crystal, symmetry, case, functional, remark, E_surf [J m⁻²], observed
tetragonal YNbO4, I41/a, "(101) surface, 9.3 Å film", PBEsol, -, 1.1, -
lanthanum zinc silicide LaZn₃Si, I4mm, "(100) surface, slab thickness = 4.2 Å", r2SCAN, -, 1.3, -
NaAlSe2, I-42d, "(110) surface, 11.7 Å film", PBEsol, -, 0.5, -
(112̄0)-oriented Nb₄AuSiC₂ surface, P6̄m2, slab thickness = 6.3 Å, r2SCAN, -, 2.4, -
Zr₂AgAl₂ intermetallic, P4/mbm, "(100) surface, slab thickness = 6.6 Å", HISS, doubtful: it includes the strain energy of another functional's geometry, 2.0, -
Zr₃Pt₂PdZn₃ intermetallic, P6̄2m, "(101̄0) surface, slab thickness = 12.4 Å", PBEsol, -, 2.2, -
(010)-oriented Mg₂Cd₃STe₄ surface, Cm, slab thickness = 4.5 Å, HSE06, -, 0.2, -
LaAgGa₂Al intermetallic, I4̄m2, "(100) surface, slab thickness = 8.5 Å", SG4, -, 1.4, -
Nb₄VGa₃ intermetallic, I4/mcm, "(100) surface, slab thickness = 10.1 Å", r2SCAN, -, 2.7, -
Hf₂Zn₂Ga intermetallic, Cmmm, "(110) surface, slab thickness = 4.0 Å", HSE06, doubtful: it includes the strain energy of another functional's geometry, 1.7, -
Ca₂Pd intermetallic, P6̄2m, "(101̄0) surface, slab thickness = 20.5 Å", LDA, doubtful: it includes the strain energy of another functional's geometry, 0.8, -
LaScSe2, R-3m, "(11-20) surface, 7.9 Å film", r2SCAN, -, 0.9, -
(101)-oriented bct tin surface, I4/mmm, slab thickness = 12.8 Å, LDA, doubtful: it includes the strain energy of another functional's geometry, 0.5, Sn (I41/amd): mean surface energy 0.68 J/m² (at the melting point)
Ni8InSn2, Immm, "(001) surface, 5.5 Å film", HISS, doubtful: it includes the strain energy of another functional's geometry, 1.9, -
Ag₉Cu intermetallic, P4/m, "(110) surface, slab thickness = 13.5 Å", EAM (force field), -, 1.1, -
LiBaBi intermetallic, P4/nmm, "(100) surface, slab thickness = 10.0 Å", PBEsol, -, 0.6, -
(112̄0)-oriented InAl₄P₄As surface, R3m, slab thickness = 5.9 Å, PBEsol, -, 0.9, -
Pd₅Sn intermetallic, Cmmm, "(100) surface, slab thickness = 8.0 Å", rev-vdW-DF2, doubtful: it includes the strain energy of another functional's geometry, 1.6, -
(112̄0)-oriented Ti₄BiN₂S surface, P6̄m2, slab thickness = 8.0 Å, PET-OMAD-S (machine-learned potential), -, 1.5, -
SrCaNiZn intermetallic, R3m, "(112̄0) surface, slab thickness = 4.2 Å", MACE-MPA-0 (machine-learned potential), -, 0.6, -
Ni₂In₃ intermetallic, P3̄m1, "(112̄0) surface, slab thickness = 6.5 Å", r²SCAN+rVV10, doubtful: it includes the strain energy of another functional's geometry, 1.3, -
Pd3AuSn6, R-3m, "(11-20) surface, 6.6 Å film", r2SCAN, -, 0.7, -
(010)-oriented In₂SnTeO₈ surface, Cmmm, slab thickness = 3.5 Å, LDA, doubtful: it includes the strain energy of another functional's geometry, 0.9, -
(100)-oriented Cd₄ZnS₄Te surface, Imm2, slab thickness = 8.3 Å, LDA, doubtful: it includes the strain energy of another functional's geometry, 0.4, -